DFT results

When Si: silicon with 1 O and 3 H added, in charge state −1, structure e99217 is calculated with PBEsol, the energy from the start is -1.66 eV.